Calculated properties

PBE+rVV10L run on rocksalt TiN (Fm3̄m), neutral O in an interstitial position, 32-atom supercell, Ti-rich conditions (remark: doubtful: it includes the strain energy of another functional's geometry) finished: formation enthalpy = 2.95 eV
DFT-PBEsol run on rocksalt LaSb (Fm3̄m), neutral La vacancy, 32-atom supercell, Sb-rich conditions finished: formation enthalpy = 3.14 eV
vdW-DF2 run on titanium nickel germanide (TiNiGe) (Pnma), neutral Ni vacancy, vs. pure elements, 24 atoms/cell (remark: doubtful: it includes the strain energy of another functional's geometry) finished: formation enthalpy = 0.52 eV
vdW-DF-C09 run on magnesium mercury zinc sulfide (MgHgZn₃S₅) (Cm), neutral Zn vacancy (site 1 of 3), vs. pure elements, 30 atoms/cell (remark: doubtful: it includes the strain energy of another functional's geometry) finished: formation enthalpy = 4.03 eV
MACE-MPA-0 (machine-learned potential) run on Ba3ZrRu2O9 (P63/mmc), neutral Ru vacancy, 30-atom cell, from the pure elements finished: formation enthalpy = 3.43 eV
WC run on TiSiO₄ (Pnc2), neutral Ti vacancy, vs. pure elements, 24 atoms/cell finished: formation enthalpy = 14.76 eV
DFT (LDA) run on ordered Zr₀.₂₅Ti₀.₇₅O₂ (Cmmm), neutral Zr-on-Ti antisite defect (site 1 of 2), vs. pure elements, 48 atoms/cell finished: formation enthalpy = -0.86 eV
PET-OMat-S (machine-learned potential) run on niobium tungsten selenide (NbWSe₄) (P6̄m2), neutral Se-on-W antisite defect, -2.4% biaxial (0001) strain, 24-atom supercell, elemental reference states (remark: doubtful: it includes the strain energy of another functional's geometry) finished: formation enthalpy = 4.59 eV
MACE-MPA-0 (machine-learned potential) run on BP (I-4m2), neutral B vacancy, under +1.5% of biaxial strain in the (001) plane, 32-atom cell, B-rich finished: formation enthalpy = 2.36 eV
MACE-MPA-0 (machine-learned potential) run on ZnSiO₃ (C2/m), neutral Zn-on-Si antisite defect, vs. pure elements, 30 atoms/cell finished: formation enthalpy = 7.08 eV
rSCAN run on rocksalt ZrN (Fm3̄m), neutral O in an interstitial position, 32-atom supercell, Zr-rich conditions (remark: doubtful: it includes the strain energy of another functional's geometry) finished: formation enthalpy = -0.27 eV
vdW-DF2 run on HfTiO4 (Pmn21), neutral Ti vacancy, 24-atom cell, from the pure elements finished: formation enthalpy = 15.24 eV